DFT results

RuCrP2 in Pmc21, (010) surface, 12.2 Å film
functional: DFT-HSE06
calculated band gap: 0.00 eV

orthorhombic Pt3Fe2(100) surface in Fdd2, 4.6 Å thick film
functional: DFT (LDA)
magnetization M: 1.52 Bohr magnetons per atom

orthorhombic ZnCu4La2Si3 in C222
functional: DFT-r2SCAN
average DOS within approximately ±0.4 eV of the Fermi level: 0.402 states/eV per atom

tetragonal Cs4TeHI(100) surface in I4mm, 8.5 Å thick film
functional: PET-OMat-S (machine-learned potential)
specific surface energy: 0.16 J m⁻²

tetragonal Rh2TaHf3 in P4/mmm
functional: PET-MAD-S 1.6 (machine-learned potential)
remark: without LO-TO splitting
highest optical phonon frequency at Γ: 179 cm^-1

cubic Pd2Li in Fd-3m, Cu dopant on a Li site (Cu(Li)), 1/8 substitution
functional: AM05
average DOS within approximately ±0.4 eV of the Fermi level: 0.490 states/eV per atom

triclinic PdB11Si4 in P1, near configuration
functional: DFT-PBEsol
remark: doubtful: the reference from which the result counts may be unsound
pair interaction energy (negative = attractive): -4.166 eV

monoclinic AgSbTe2(010) surface in C2/m, 4.3 Å thick film
functional: DFT-HSE06
ionization energy: 4.68 eV

tetragonal ordered Mg0.8Zn0.2In(101) surface in P4/mmm, 6.3 Å thick film
functional: HISS
remark: doubtful: it includes the strain energy of another functional's geometry
specific surface energy: 0.57 J m⁻²

kesterite ZnCu2GeTe4, W dopant on a Cu site (W(Cu)) (site 2 of 2), 1/8 substitution
functional: DFT-PBEsol
substitution energy: 3.20 eV

orthorhombic ReMo3S4Se4 in Pmm2
functional: HSE06+D3(BJ)
average DOS within approximately ±0.4 eV of the Fermi level: 0.177 states/eV per atom

MoSi2-type AlCr2, Rh dopant on a Cr site (Rh(Cr)), 1/18 substitution
functional: AM05
average DOS within approximately ±0.4 eV of the Fermi level: 0.737 states/eV per atom

monoclinic Zr6C5O in C2/m
functional: DFT-r2SCAN
Debye temperature (elastic): 715.5 K

tetragonal PtPdGe(100) surface in I-4m2, 9.9 Å thick film
functional: DFT-HSE06
calculated band gap: 0.00 eV

tetragonal ScAsTe(100) surface in P4/nmm, 5.8 Å thick film
functional: DFT-HSE06
remark: doubtful: it includes the strain energy of another functional's geometry
specific surface energy: 1.02 J m⁻²

hexagonal Cu2ScMg(10-10) surface in P6_3/mmc, 7.6 Å thick film
functional: r2SCAN+rVV10
average DOS within approximately ±0.2 eV of the Fermi level: 0.662 states/eV per atom